Relaxed structures from a DFT study of interstitial F at the As core of the 90° Shockley partial in GaAs (F-43m)

They can include metastable forms and reference structures, such as a clean host or a free molecule. Learned potentials proposed many of the starting structures, and made any amorphous part.

The defect in the dipole's cell (As288FGa288, charge -2, net moment 1 μB), relaxed in r2SCAN:
577
Lattice="19.6274 -19.6999 0.0151 21.968 19.6999 -0.0305 0 0 16.0337" pbc="T T T"
As 20.438 -16.825 0.026
Ga 22.726 -15.995 0.02
As 15.68 -13.535 0.018
As 22.627 -13.538 0.012
Ga 17.998 -12.714 0.018
As 17.967 -10.252 0.011
As 10.987 -10.236 0.026
Ga 20.286 -9.436 0.007
As 20.319 -6.979 0.005
Ga 22.635 -6.152 -0.002
Ga 29.511 -6.18 0.007
Ga 8.595 -6.113 0.021
Ga 15.702 -6.135 0.002
As 8.503 -3.657 0.022
As 29.577 -3.723 -0.003
Ga 3.813 -2.867 0.027
Ga 18.186 -2.867 -0.002
As 18.527 -0.423 -0.003
As 35.443 2.818 0.012
As 21.148 2.866 -0.009
Ga 30.609 3.642 0.048
Ga 23.487 3.699 -0.014
Ga 37.749 3.701 0.003
Ga 16.645 3.752 -0.005
As 30.622 6.133 0.025
As 16.714 6.188 0
As 23.587 6.158 -0.007
Ga 19.009 6.993 -0.005
Ga 25.919 6.973 -0.004
Ga 32.95 6.977 0.004
As 19.024 9.439 0.001
As 25.95 9.437 -0.002
Ga 14.431 10.213 0.018
Ga 21.323 10.263 -0.004
Ga 28.275 10.263 0.009
As 21.282 12.716 -0.001
As 28.246 12.728 -0.003
Ga 16.689 13.472 -0.011
Ga 23.584 13.542 -0.005
As 23.478 15.996 -0.006
Ga 18.848 16.802 -0.01
As 3.47 -0.415 0.099
Ga 1.136 0.417 0.054
Ga 7.912 0.399 0.062
As 14.404 12.649 0.057
Ga 31.9 -2.982 0.204
Ga 13.888 0.62 0.268
As 32.532 -0.615 0.763
Ga 11.645 0.611 1.302
As 34.782 -0.639 1.793
Ga 12.177 -6.046 1.947
As 12.239 -3.565 1.854
As 28.765 -0.484 1.934
Ga 24.351 0.378 1.852
As 10.973 2.932 1.895
Ga 8.706 7.013 1.943
As 16.982 -16.821 2.027
Ga 19.284 -15.99 2.028
As 19.17 -13.536 2.019
As 26.048 -13.506 1.989
Ga 14.468 -12.749 2.022
Ga 21.474 -12.717 2.013
As 14.465 -10.263 2.013
As 21.438 -10.262 2.008
As 28.307 -10.257 1.984
Ga 30.616 -9.503 1.994
Ga 9.818 -9.384 2.034
Ga 16.798 -9.434 2.017
Ga 23.74 -9.433 2.005
As 30.605 -7.079 1.997
As 16.836 -6.966 2.02
As 23.765 -6.984 2
As 9.828 -6.892 2.021
Ga 19.172 -6.153 2.01
Ga 26.069 -6.167 1.992
As 5.028 -3.67 2.037
As 19.297 -3.694 2.014
As 26.146 -3.719 1.969
Ga 35.125 -3.056 2.026
Ga 21.634 -2.858 1.99
Ga 28.449 -2.93 1.988
Ga 14.682 -2.807 1.979
As 21.971 -0.414 1.978
Ga 17.499 0.411 2.028
Ga 39.263 0.422 1.995
As 24.641 2.845 1.973
As 4.243 2.871 2.009
As 17.72 2.87 2
Ga 34.137 3.558 2.011
Ga 20.026 3.696 1.996
Ga 27.007 3.661 1.983
Ga 6.495 3.754 1.964
Ga 13.215 3.821 1.966
As 27.094 6.137 1.994
As 34.102 6.07 1.998
As 13.274 6.239 1.997
As 20.132 6.154 2
Ga 15.578 6.988 2.005
Ga 22.443 6.983 1.999
Ga 29.443 6.951 2.03
As 15.582 9.422 2.019
As 22.474 9.442 2.003
As 29.463 9.44 2.015
Ga 17.872 10.246 2.007
Ga 24.79 10.27 2.002
As 17.828 12.692 2.011
As 24.762 12.731 2.002
Ga 20.114 13.526 2.003
Ga 27.08 13.569 2.007
As 20.001 15.978 1.998
Ga 22.281 16.816 1.994
As 21.959 19.273 2.001
Ga 32.893 -6.301 2.107
Ga 7.347 -2.791 2.071
As 15.209 -0.398 2.059
Ga 4.662 0.424 2.082
As 31.698 2.766 2.111
As 32.862 -3.878 2.224
As 7.043 -0.337 2.211
Ga 31.028 0.364 2.403
As 11.754 -0.359 3.633
Ga 11.191 -2.748 3.915
As 25.325 -0.421 3.948
Ga 27.628 0.398 3.878
Ga 35.693 0.396 3.941
Ga 9.861 3.802 3.925
As 9.849 6.232 3.939
As 20.44 -16.827 4.03
Ga 22.73 -15.998 4.029
As 15.674 -13.548 4.023
As 22.619 -13.546 4.018
Ga 17.995 -12.723 4.021
Ga 24.909 -12.723 4.008
As 10.981 -10.262 4.029
As 17.969 -10.262 4.016
As 24.864 -10.278 4.006
Ga 27.159 -9.477 3.993
Ga 13.303 -9.389 4.009
Ga 20.287 -9.442 4.011
As 20.324 -6.985 4.008
As 27.154 -7.046 3.995
As 13.321 -6.898 3.986
Ga 29.464 -6.331 4
Ga 22.637 -6.152 4
Ga 15.677 -6.109 4.022
Ga 8.673 -6 4.033
As 29.451 -3.92 3.976
As 22.754 -3.699 3.991
As 15.773 -3.642 4.03
As 8.7 -3.492 4.037
Ga 3.783 -2.877 4.027
Ga 25.073 -2.875 3.978
Ga 18.156 -2.849 4.014
As 3.444 -0.422 4.027
As 38.082 -0.432 3.95
Ga 1.122 0.416 4.013
Ga 14.053 0.397 4.045
Ga 20.871 0.415 4.008
As 28.152 2.824 4.007
As 35.411 2.848 4.002
As 14.288 2.871 3.954
As 21.159 2.868 3.996
As 7.578 2.998 3.993
Ga 16.584 3.685 3.998
Ga 23.498 3.688 3.977
Ga 37.745 3.69 3.991
As 16.684 6.141 4.008
As 23.602 6.156 3.994
Ga 32.942 6.94 4.01
Ga 12.139 7.019 3.998
Ga 18.984 6.964 4.003
Ga 25.933 6.985 3.994
As 12.13 9.443 4.002
As 19.01 9.418 4.009
As 25.972 9.457 4.001
Ga 14.441 10.195 4.033
Ga 21.309 10.251 4.006
Ga 28.302 10.303 4.011
As 21.269 12.707 4.007
As 28.307 12.787 4.005
Ga 16.687 13.483 4.03
Ga 23.57 13.533 4.003
As 23.455 15.987 3.999
Ga 18.845 16.815 4.001
As 36.232 -3.773 4.063
As 18.518 -0.406 4.072
Ga 30.58 3.611 4.106
As 30.595 6.101 4.062
As 14.421 12.619 4.073
Ga 31.665 -3.042 4.217
Ga 8.077 0.61 4.296
As 31.142 -0.638 4.706
Ga 10.313 0.602 5.331
As 28.843 -0.634 5.729
As 10.945 2.925 5.907
As 16.955 -16.828 6.032
Ga 19.266 -16.002 6.032
As 19.159 -13.545 6.029
As 26.045 -13.506 6.026
Ga 14.504 -12.709 6.027
Ga 21.466 -12.727 6.024
As 21.428 -10.27 6.019
As 28.307 -10.264 5.997
As 14.483 -10.238 6.01
Ga 30.609 -9.484 6.022
Ga 9.819 -9.396 6.034
Ga 16.813 -9.426 6.018
Ga 23.729 -9.446 6.008
As 30.598 -7.06 6.028
As 16.851 -6.966 6.011
As 23.749 -6.997 6.007
As 9.827 -6.903 6.033
Ga 19.184 -6.153 6.011
Ga 26.055 -6.205 6.002
Ga 12.173 -6.052 6.01
As 26.113 -3.761 5.995
As 5 -3.699 6.022
As 19.312 -3.698 6.004
As 12.226 -3.564 6.007
Ga 28.414 -3.038 5.965
Ga 21.65 -2.867 5.999
Ga 35.053 -2.922 6.04
Ga 7.305 -2.81 6.019
As 34.748 -0.463 5.988
As 21.977 -0.42 6.008
Ga 24.299 0.428 5.98
Ga 39.24 0.413 5.968
As 4.236 2.875 6.02
As 17.698 2.865 6.008
As 24.623 2.876 5.998
Ga 13.236 3.716 5.968
Ga 20.019 3.685 5.997
Ga 26.985 3.69 5.987
Ga 34.233 3.676 6.046
Ga 6.5 3.754 6.022
As 20.126 6.146 6.005
As 34.153 6.145 6.016
As 13.26 6.164 5.987
As 27.081 6.155 6.007
Ga 8.71 7 5.96
Ga 15.558 6.963 6.015
Ga 22.441 6.97 5.998
Ga 29.426 6.968 6.044
As 15.575 9.403 6.037
As 22.471 9.431 6.006
As 29.458 9.449 6.023
Ga 17.868 10.229 6.016
Ga 24.785 10.255 6.005
As 17.833 12.674 6.026
As 24.751 12.715 6.004
Ga 20.112 13.532 6.011
Ga 27.065 13.548 6.002
As 20.004 15.988 6.009
Ga 22.284 16.826 6.004
As 21.974 19.285 5.987
Ga 32.893 -6.286 6.083
Ga 14.637 -2.78 6.056
As 6.753 -0.401 6.098
Ga 4.472 0.412 6.063
Ga 17.321 0.42 6.066
As 31.899 2.828 6.124
As 32.847 -3.863 6.154
As 14.927 -0.33 6.196
Ga 32.464 0.427 6.425
As 10.201 -0.386 7.638
Ga 10.813 -2.774 7.915
As 25.492 -0.423 7.926
Ga 27.897 0.401 7.854
Ga 9.875 3.773 7.926
As 20.432 -16.829 8.037
Ga 22.721 -16 8.033
As 15.677 -13.538 8.036
As 22.622 -13.544 8.027
Ga 17.996 -12.715 8.035
Ga 24.903 -12.685 8.017
As 10.981 -10.257 8.043
As 17.967 -10.253 8.028
As 24.871 -10.245 8.014
Ga 13.313 -9.419 8.019
Ga 20.286 -9.436 8.024
Ga 27.174 -9.449 8.001
As 20.32 -6.977 8.021
As 27.182 -7.01 8.009
As 13.352 -6.944 7.993
Ga 22.639 -6.153 8.015
Ga 29.482 -6.226 8.025
Ga 8.595 -6.115 8.037
Ga 15.7 -6.14 8.018
As 29.515 -3.788 8.008
As 36.204 -3.762 8.034
As 8.503 -3.658 8.038
As 15.828 -3.684 8.011
As 22.757 -3.694 8.01
Ga 3.81 -2.865 8.039
Ga 18.188 -2.869 8.013
Ga 25.08 -2.864 7.998
As 18.526 -0.424 8.012
As 38.2 -0.433 7.998
Ga 20.847 0.419 7.991
Ga 35.87 0.351 8.01
As 28.189 2.847 7.968
As 35.439 2.813 8.033
As 7.633 2.879 8.002
As 21.144 2.869 8.007
As 14.363 3.002 8.006
Ga 23.48 3.701 8.002
Ga 37.744 3.698 8.02
Ga 16.645 3.752 8.013
As 30.603 6.1 8.043
As 9.844 6.206 7.96
As 16.714 6.187 8.02
As 23.586 6.158 8.01
Ga 32.943 6.947 8.026
Ga 12.142 6.982 7.988
Ga 19.009 6.992 8.013
Ga 25.918 6.971 8.013
As 12.136 9.411 7.997
As 19.024 9.438 8.021
As 25.949 9.435 8.014
Ga 14.43 10.217 8.039
Ga 21.323 10.263 8.012
Ga 28.274 10.261 8.027
As 21.28 12.718 8.013
As 28.246 12.726 8.014
Ga 16.674 13.497 8.019
Ga 23.582 13.544 8.009
As 23.475 15.998 8.005
Ga 18.833 16.808 8.012
As 3.455 -0.415 8.104
Ga 1.113 0.412 8.052
Ga 7.912 0.398 8.077
Ga 30.597 3.607 8.088
As 14.397 12.654 8.081
Ga 31.801 -3.009 8.184
Ga 13.887 0.621 8.285
As 32.283 -0.661 8.59
Ga 11.645 0.612 9.32
As 12.239 -3.566 9.87
As 28.746 -0.48 9.931
As 34.686 -0.516 9.944
Ga 24.312 0.418 9.94
As 10.972 2.933 9.912
As 16.984 -16.823 10.042
Ga 19.282 -15.992 10.042
As 19.171 -13.537 10.035
As 26.048 -13.507 10.005
Ga 14.469 -12.751 10.043
Ga 21.474 -12.718 10.03
As 14.465 -10.265 10.031
As 21.437 -10.263 10.025
As 28.308 -10.258 10.001
Ga 30.62 -9.504 10.011
Ga 9.818 -9.389 10.049
Ga 16.799 -9.434 10.035
Ga 23.738 -9.435 10.022
As 30.611 -7.082 10.011
As 16.837 -6.965 10.036
As 23.762 -6.985 10.02
As 9.828 -6.895 10.036
Ga 19.174 -6.153 10.028
Ga 26.068 -6.178 10.012
Ga 12.177 -6.049 9.962
As 5.026 -3.668 10.05
As 19.3 -3.693 10.03
As 26.151 -3.725 10.007
Ga 21.64 -2.861 10.014
Ga 28.455 -2.938 10.011
Ga 35.102 -2.915 10.049
Ga 14.682 -2.808 9.994
As 21.956 -0.412 9.992
Ga 17.5 0.411 10.045
Ga 39.276 0.418 10.014
As 4.24 2.871 10.022
As 17.72 2.868 10.017
As 24.64 2.867 9.997
Ga 34.168 3.545 10.046
Ga 20.025 3.696 10.017
Ga 27.02 3.66 10.004
Ga 6.494 3.753 9.98
Ga 13.215 3.823 9.984
As 27.092 6.135 10.011
As 34.104 6.06 10.023
As 13.273 6.241 10.015
As 20.132 6.152 10.017
Ga 8.706 7.013 9.96
Ga 15.578 6.991 10.024
Ga 22.443 6.981 10.018
As 15.581 9.426 10.038
As 22.475 9.441 10.018
As 29.463 9.433 10.03
Ga 17.87 10.251 10.024
Ga 24.788 10.272 10.017
As 17.827 12.698 10.026
As 24.761 12.733 10.016
Ga 20.113 13.529 10.018
Ga 27.079 13.571 10.021
As 20.002 15.979 10.011
Ga 22.281 16.816 10.007
As 21.969 19.272 10.013
Ga 32.887 -6.255 10.121
Ga 7.346 -2.79 10.085
As 15.209 -0.398 10.074
Ga 4.655 0.423 10.089
As 31.715 2.744 10.13
Ga 29.442 6.942 10.053
As 32.855 -3.829 10.21
As 7.038 -0.337 10.223
Ga 31.018 0.351 10.387
As 11.755 -0.359 11.649
Ga 11.19 -2.748 11.931
Ga 27.586 0.407 11.856
Ga 35.814 0.388 11.946
Ga 9.861 3.804 11.942
As 20.44 -16.826 12.046
Ga 22.73 -15.998 12.045
As 15.687 -13.539 12.041
As 22.62 -13.546 12.035
Ga 18.003 -12.716 12.037
Ga 24.91 -12.723 12.024
As 10.982 -10.259 12.046
As 17.973 -10.257 12.033
As 24.865 -10.277 12.023
Ga 27.161 -9.476 12.009
Ga 13.304 -9.386 12.025
Ga 20.29 -9.439 12.029
As 20.324 -6.983 12.026
As 27.156 -7.045 12.016
As 13.322 -6.896 12.002
Ga 29.469 -6.335 12.01
Ga 22.637 -6.152 12.022
Ga 15.678 -6.108 12.038
Ga 8.673 -5.999 12.047
As 29.468 -3.928 11.993
As 22.752 -3.699 12.018
As 36.234 -3.748 12.048
As 15.773 -3.641 12.045
Ga 3.784 -2.877 12.043
Ga 25.071 -2.877 12.01
Ga 18.156 -2.849 12.032
As 3.453 -0.421 12.042
As 25.299 -0.421 11.994
As 38.18 -0.427 12.014
Ga 1.135 0.418 12.025
Ga 20.871 0.416 12.039
As 28.154 2.82 12.031
As 35.451 2.844 12.034
As 14.288 2.871 11.971
As 21.158 2.868 12.016
As 7.577 2.999 12.009
Ga 16.584 3.685 12.015
Ga 23.497 3.688 12.015
Ga 37.761 3.7 12.01
As 16.684 6.14 12.024
As 9.85 6.235 11.957
As 23.602 6.156 12.015
Ga 32.947 6.944 12.029
Ga 12.14 7.023 12.017
Ga 18.985 6.963 12.019
Ga 25.931 6.989 12.011
As 12.132 9.448 12.021
As 19.012 9.416 12.021
As 25.971 9.46 12.015
Ga 14.439 10.214 12.048
Ga 21.31 10.251 12.022
Ga 28.303 10.304 12.025
As 21.271 12.706 12.021
As 28.306 12.789 12.019
Ga 16.685 13.508 12.037
Ga 23.572 13.533 12.018
As 23.457 15.986 12.013
Ga 18.859 16.82 12.019
As 8.7 -3.491 12.052
As 18.519 -0.407 12.089
Ga 14.053 0.397 12.061
Ga 30.594 3.601 12.126
As 30.601 6.096 12.08
As 14.419 12.642 12.082
Ga 31.678 -3.024 12.223
Ga 8.074 0.61 12.31
As 31.141 -0.633 12.727
Ga 10.312 0.602 13.345
As 28.809 -0.688 13.639
As 34.743 -0.453 13.95
As 10.944 2.925 13.923
As 19.165 -13.54 14.046
As 26.047 -13.503 14.043
Ga 14.518 -12.691 14.042
Ga 21.47 -12.724 14.041
As 21.431 -10.269 14.036
As 28.311 -10.257 14.014
As 14.49 -10.224 14.027
Ga 30.612 -9.473 14.041
Ga 9.819 -9.389 14.049
Ga 16.819 -9.419 14.035
Ga 23.732 -9.444 14.025
As 16.853 -6.96 14.028
As 23.75 -6.999 14.027
As 30.605 -7.046 14.044
As 9.827 -6.897 14.048
Ga 19.185 -6.15 14.029
Ga 26.053 -6.201 14.022
Ga 12.174 -6.049 14.026
As 26.102 -3.764 14.032
As 5 -3.698 14.039
As 19.308 -3.697 14.022
As 12.226 -3.562 14.023
Ga 28.408 -3.07 13.979
Ga 21.643 -2.863 14.026
Ga 35.083 -2.9 14.033
Ga 7.305 -2.81 14.036
As 21.981 -0.421 14.03
Ga 39.323 0.421 13.996
As 4.235 2.877 14.038
As 17.699 2.865 14.024
As 24.623 2.856 14.022
Ga 13.235 3.716 13.985
Ga 20.02 3.684 14.019
Ga 26.97 3.7 13.999
Ga 34.276 3.713 14.042
Ga 6.499 3.756 14.039
As 20.127 6.146 14.022
As 13.26 6.165 14.004
As 27.081 6.165 14.019
As 34.17 6.175 14.035
Ga 8.711 7.006 13.978
Ga 15.558 6.965 14.029
Ga 22.441 6.972 14.018
As 15.575 9.407 14.047
As 22.471 9.432 14.023
As 29.458 9.454 14.036
Ga 17.87 10.228 14.026
Ga 24.786 10.256 14.021
As 17.839 12.671 14.025
As 24.751 12.716 14.02
Ga 20.119 13.528 14.027
Ga 27.066 13.548 14.018
As 20.015 15.981 14.023
Ga 22.295 16.823 14.023
As 22.03 19.285 14.021
As 16.97 -16.825 14.055
Ga 19.273 -15.997 14.053
Ga 32.9 -6.266 14.099
Ga 14.637 -2.779 14.073
As 6.754 -0.4 14.116
Ga 4.474 0.413 14.082
Ga 17.322 0.419 14.085
Ga 24.322 0.39 14.085
As 31.958 2.888 14.133
Ga 29.432 6.973 14.061
As 32.872 -3.837 14.167
As 14.928 -0.329 14.212
Ga 32.435 0.485 14.517
As 10.201 -0.386 15.654
F 30.428 0.777 15.673
Ga 28.497 0.519 15.781
Ga 10.814 -2.773 15.932
Ga 35.919 0.368 15.899
Ga 9.875 3.773 15.942
Ga 24.909 -12.676 16.035
As 24.882 -10.233 16.032
Ga 13.318 -9.407 16.036
Ga 27.186 -9.428 16.018
As 27.205 -6.983 16.026
As 13.355 -6.935 16.01
As 36.227 -3.791 16.02
As 15.827 -3.68 16.028
As 22.753 -3.701 16.028
Ga 25.052 -2.8 16.015
As 25.626 -0.427 15.952
As 38.234 -0.434 15.998
Ga 20.852 0.413 16.014
As 7.632 2.88 16.019
As 28.204 2.934 15.977
As 14.363 3.001 16.022
As 9.844 6.206 15.976
Ga 12.142 6.983 16.005
As 12.135 9.413 16.014
